Ho6BiO12 (R-3)
functional: r²SCAN
net spin magnetic moment with spin-orbit coupling, excluding 4f moments: 0.99 μB per formula unit

PrCdTl (P6_3/mmc)
functional: r²SCAN
net spin magnetic moment with spin-orbit coupling, excluding 4f moments: 0.13 μB per formula unit